Simulation summary

[DFT (PBE)] cubic aluminium phosphide, +3.6% uniaxial deformation along [110]: hole effective mass mh* harmonically averaged over directions = 0.342 m_0, E_strained − E_unstrained = 9.908 meV/atom, uniaxial stress σ (positive in tension) = 4.178 GPa
[r2SCAN+D3(BJ)] alpha-Bi2SeO5: hole effective mass mh* harmonically averaged over directions = 1.859 m_0
[AM05] PbHfO2S (No. 123): hole effective mass mh* harmonically averaged over directions = 0.276 m_0
[vdW-DF-cx] Cs2PbGeI6 (No. 225), +3% (001) biaxial strain: hole effective mass mh* harmonically averaged over directions = 0.087 m_0
[GLLB-SC] HfZrTi2S8 (No. 6) (remark: doubtful): hole effective mass mh* harmonically averaged over directions = 0.682 m_0
[DFT (PBE)] zinc selenogallate (No. 82), using the CdGa2Se4 cell parameters: hole effective mass mh* harmonically averaged over directions = 0.351 m_0
[DFT (PBEsol)] In2GaAl2N5 (No. 160): hole effective mass mh* harmonically averaged over directions = 0.433 m_0
[PW91] BaCaTi2O6 (P4/mmm), +2% uniaxial strain along [001] (remark: doubtful): hole effective mass mh* harmonically averaged over directions = 1.176 m_0
[optB86b-vdW] bismuth(III) telluride (No. 166), -1.5% (0001) biaxial strain: hole effective mass mh* harmonically averaged over directions = 0.059 m_0; vs experimental value: unstrained Bi2Te3 (R-3m): hole mass 0.21 m_e (300 K)
[DFT (PBE)] SrAl2ZrO6 (No. 155) (remark: doubtful): hole effective mass mh* harmonically averaged over directions = 1.976 m_0
[DFT (PBE)] scandium orthoniobate (No. 115): hole effective mass mh* harmonically averaged over directions = 1.432 m_0
[rSCAN] YSc2InN4 (No. 25), -2% (001) biaxial strain: hole effective mass mh* harmonically averaged over directions = 0.474 m_0, E_strained − E_unstrained = 14.10 meV/atom, average in-plane stress (σxx + σyy)/2 (tensile > 0) = -8.945 GPa
[DFT (PBE)] CdPb3STe3 (No. 25): hole effective mass mh* harmonically averaged over directions = 0.546 m_0
[DFT (PBEsol)] SrCaTi2O6 (No. 99), under biaxial strain of +3.6% in the (001) plane, other dimensions fixed (remark: doubtful): hole effective mass mh* harmonically averaged over directions = 1.478 m_0
[DFT (PBE)] CdZnGa4O8 (No. 216) (remark: doubtful): hole effective mass mh* harmonically averaged over directions = 2.071 m_0
[DFT (r2SCAN)] MnTi2PbO6 (No. 146) (remark: doubtful): hole effective mass mh* harmonically averaged over directions = 3.903 m_0
[r2SCAN+D4] CsNC (No. 38): hole effective mass mh* harmonically averaged over directions = 1.914 m_0
[mBJ] tetragonal zirconium oxide (remark: doubtful): hole effective mass mh* harmonically averaged over directions = 1.587 m_0
[rSCAN] Cs2PdC2 (P-3m1) (remark: doubtful): hole effective mass mh* harmonically averaged over directions = 0.617 m_0
[RPBE] YGaO3 (No. 156) (remark: doubtful: it relaxed to a cell whose proportions differ from the given one's by over 8%): hole effective mass mh* harmonically averaged over directions = 2.067 m_0, G_VRH = 25.13 GPa, Young's modulus (Voigt–Reuss–Hill average) = 61.05 GPa, elastic stiffness c11 = 204.6 GPa, elastic stiffness c12 = 69.19 GPa
[DFT (PBEsol)] Mg3Al2S6 (No. 146): hole effective mass mh* harmonically averaged over directions = 1.886 m_0
[MS2] aluminum orthophosphate (No. 82): hole effective mass mh* harmonically averaged over directions = 4.062 m_0
[DFT (PBE)] rhodochrosite (MnCO3) (R-3c) (remark: doubtful): hole effective mass mh* harmonically averaged over directions = 3.381 m_0
[DFT (PBE)] Na2BiSbO4 (No. 1): hole effective mass mh* harmonically averaged over directions = 1.193 m_0, E − E(C2 order, 100% unlike pairs) = 5.507 meV/atom